Computed values

| formula | space group | system | theory | remark | result |
|---|---|---|---|---|---|
| a-InGaZnO4 (low density, 5.53 g/cc) | - | O atom (bonded to 1 In and 2 Ga; 3.44 Å from the defect) at an O vacancy with one H 2.7 Å away (charge -1; as H on metal; the missing O was bonded to 1 Ga and 2 Zn; the metals nearest to the vacant site are Ga at 1.4 Å, Zn at 1.8 Å, Ga at 2.9 Å, Zn at 3.4 Å and Ga at 3.7 Å) | LAK on r2SCAN geometries | such values missed their lab check; a learned potential made the glass; metals trap two of the electrons, and in HSE06 such forms are almost never as stable as charge +1 | quadrupole coupling C_Q of ¹⁷O 4.98 MHz |
| a-SiO2 with 4.1 OH/nm² | - | etch step (*O)3Si(OH) + HF(g) + NH3(g) → (*O)3SiF + H2O(g) + NH3(g) (HF replacing OH, with NH3 as the proton's relay), at a site where one Si atom starts bonded to O at 1.60, O at 1.63, O at 1.64, O at 1.64 Å, 1.45 nm² cell | r2SCAN+rVV10 | a proton is already shared or passed in the adsorbed state; one patch of a glass that a learned potential made; one site of one small amorphous model; the surface is metastable, as it has a lower form | zero-point correction to the co-adsorption energy of both molecules before reaction 0.18 eV |
| cubic Y2O3 | Ia-3 | Sb on Y's site, charge -3, spin 1/2, on the Y site with 6 O at a mean 2.28 Å, about C2 symmetry, nucleus: Y with 6 O at 2.19 to 2.35 Å, 5.85 Å from the atom with the most spin, mean of 2 alike | r2SCAN on HSE06 geometries | this charge is never the stable one | net spin on the atom (in its Voronoi cell) 0.003 electrons |
| TiB2 | P6/mmm | Ge migration by the interstitial mechanism | r2SCAN | not checked against measurements | migration barrier (within the (001) plane) 3.68 eV; upper bound on the migration barrier (in all three dimensions) 3.93 eV; energy of the true interstitial above the lowest form, where it takes a host atom's site 2.90 eV; migration barrier as a true interstitial, never resting on a host atom's site 0.78 eV |
| a-In–Ga–Zn–O with cation ratio In:Ga:Zn = 2:1:2 | - | Ga atom (bonded to 4 O; 3.69 Å from the defect) at an O vacancy with one H 3.2 Å away (charge -1; as H on metal; the missing O was bonded to 1 In, 1 Ga and 2 Zn; the metals nearest to the vacant site are Ga at 1.5 Å, In at 1.9 Å, Zn at 2.2 Å, In at 3.0 Å and In at 3.6 Å) | r2SCAN | not checked against measurements; a learned potential made the glass; metals trap two of the electrons, and in HSE06 such forms are almost never as stable as charge +1; without the cell's charged background, about 0.2 eV higher per unit of positive charge; with the core hole its sign may differ | initial-state Ga 1s binding-energy shift (relative to its element's mean in the defect-free film) -0.24 eV; initial-state Ga 1s binding-energy shift (relative to the same atom without the defect) -0.07 eV |
| a-Ga-Zn-O (cation ratio Ga:Zn = 1:1) | - | O atom (bonded to 2 Ga and 2 Zn; to 2 Ga and 1 Zn without the defect; 3.15 Å from the defect) at an O vacancy holding two H (charge +2; as one H on metal and a hydroxyl; the missing O was bonded to 2 Ga and 1 Zn; nearest metals Ga at 1.9 Å, Ga at 1.9 Å, Ga at 3.5 Å, Zn at 3.8 Å and Ga at 3.8 Å) | LAK on r2SCAN geometries | such values missed their lab check; a learned potential made the glass; includes a lasting rearrangement of the glass | quadrupole coupling C_Q of ¹⁷O 4.36 MHz |
| 1T-HfS2 | P-3m1 | Rh on Hf's site | r2SCAN+rVV10 with HSE06 band edges | a further charge may be stable | highest stable charge 0.00 e; lowest stable charge -1 e |
| subsurface N interstitial at the Al-terminated Al3Ti(110) surface | - | 1.4 N atoms/nm², most stable site 2.15 to 5 Å deep | rev-vdW-DF2 | - | largest displacement of a host atom 0.15 Å; strain energy of the host lattice 0.23 eV |
| a 6-atom In cluster on bare GaAs(110) | - | lowest form found, unreacted with the surface | rev-vdW-DF2 | the same calculation in r2SCAN+rVV10 missed its lab check; a larger cell may hold a lower, longer shape; a cluster changed between flat and heaped in this method; the flat form isn't level | energy to detach one atom as an isolated adatom 0.60 eV |
| single Mg atom adsorbed at the B step edge (triangular microfacet) of Rh(111) | - | - | transition-state theory on RPBE with PBEsol's prefactor | the same calculation in r2SCAN+rVV10 missed its lab check on barriers | rate per path of hopping along the step's foot (25 °C) 1.8e+08 s⁻¹; rate per path of hopping along the step's foot (100 °C) 1.2e+09 s⁻¹; rate per path of hopping along the step's foot (250 °C) 1.1e+10 s⁻¹; rate per path of hopping along the step's foot (400 °C) 3.7e+10 s⁻¹ |
| Au on Si's site with added H near the interface of SiO2 on Si0.75Ge0.25(001) strained to Si | - | 3.6 Å into the Si0.75Ge0.25 from interface 1 | HSE06 | one site in one model | net spin moment (charge state +1) 1 μB; largest Hirshfeld spin of one atom, on Si (charge state +1) 0.22 μB |
| the gas-phase protolysis Ti(N(CH3)2)3Cp + HCl → Ti(N(CH3)2)3Cl + CpH | - | - | ωB97M-V on a saddle from the learned potential OrbMol-v2 | not checked against measurements; DFT didn't confirm this saddle | transition-state electronic energy relative to the separated reactants (singlet path) 100.9 kJ/mol |
| monoclinic (P21/c) HfO2 with Mg on 6.25% of the cation sites and compensating vacancies on 3.12% of the O sites | - | clamped to the polar phase's (001) plane at -2% biaxial strain, in its own lowest orientation, one quasi-random Hf30Mg2O62 cell | r2SCAN | not checked against measurements | shortest edge of the pseudocubic cell 4.934 Å; middle edge of the pseudocubic cell 5.116 Å; longest edge of the pseudocubic cell 5.362 Å |
| a shorted capacitor of polar (Pca21) HfO2 (001) between Si-ended MoSi2(001) electrodes | - | 8 cation planes thick, tetragonal MoSi2 strained to fit the film, abrupt single-domain model, polarization counted from cubic fluorite, polarized from bottom to top, with one O moved from the film's outermost layer into the electrode at the bottom interface, one per 52 Å², neutral cell, planes counted from the interface that the polarization points away from | r2SCAN+rVV10 | not checked against measurements | density of states at the Fermi level in cation plane 1 0.036 per eV per cation; density of states at the Fermi level in cation plane 2 0.0011 per eV per cation; density of states at the Fermi level in cation plane 3 7.5e-05 per eV per cation; density of states at the Fermi level in cation plane 4 8e-06 per eV per cation; density of states at the Fermi level in cation plane 5 3.6e-05 per eV per cation; density of states at the Fermi level in cation plane 6 0.00039 per eV per cation |
| In at the Σ13 (510)[001] symmetric tilt grain boundary in bcc Mo | - | one solute atom per 0.76 nm² | PBEsol | the same calculation in r2SCAN missed its lab check | segregation energy from a substitutional site in bulk Mo (negative if bound) (most stable site) -1.27 eV |
| 4H-SiC | P6_3mc, hexagonal | defect pair of vanadium incorporated on the Si sublattice and the H interstitial, 4H polytype, charge +1, spin 1/2, on the quasi-cubic site of Si, about C1 symmetry, nucleus: C with 4 Si at 1.85 to 1.89 Å, 3.95 Å from the atom with the most spin | HSE06 | - | principal ¹³C hyperfine value (smallest in size) 6.98 MHz; principal ¹³C hyperfine value (middle in size) 7.13 MHz; principal ¹³C hyperfine value (largest in size) 10.6 MHz; core-polarization part of the isotropic ¹³C hyperfine coupling -0.87 MHz |